Computed values

Crystal, Space group, Functional, net spin moment [μB/atom]
SnSrH6, "R-3m, #166", DFT (r2SCAN), 0.0
HgK2Te2, "I4/mmm, #139", r²SCAN+rVV10, 0.0
Sn7HfBa8O24, "I4/mmm, #139", DFT (r2SCAN), 0.0
Mn2CaAsP, "P21/m, #11", r²SCAN+rVV10, 0.0
GaCuGeTe4, "I-4, #82", r²SCAN+rVV10, 0.0
alpha-As2Te3, "C2/m, #12", r²SCAN+rVV10, 0.0
CdAu3, "I4/mmm, #139", DFT (r2SCAN), 0.0
Hg3Cl2, I4/mmm, r²SCAN+rVV10, 0.0
Mo2InCsO8, "P-3, #147", DFT (r2SCAN), 0.0
Ti2ThO6, "C2/c, #15", DFT (r2SCAN), 0.0
AlN, "F-43m, #216", DFT (r2SCAN), 0.0
ZnMgBa2S4, "Cm, #8", r²SCAN+rVV10, 0.0